Calculated properties

zincblende cadmium(II) selenide (space group No. 216), copper replacing cadmium (Cu_Cd), substituted fraction x = 1/16; r²SCAN; a 6.098 Å; doped-site bond distance d_avg, averaged over the 4 nearest neighbours 2.428 Å; change in cell volume per atom -2.184 %